Calculated properties

Si(111), with one F on each top Si atom, etch step (*Si)3Si• + PF5(g) → (*Si)3SiF + PF4(g) (the dangling bond taking F from PF5), 1.15 nm² cell by r2SCAN+rVV10 → length of the new Si-F bond in the product 1.60 Å